D022 VAl3, Al-site Pt (site 1 of 2), 1 in 27 by vdW-DF3-opt2 → DOS near EF (about ±0.4 eV) 0.463 states/eV per atom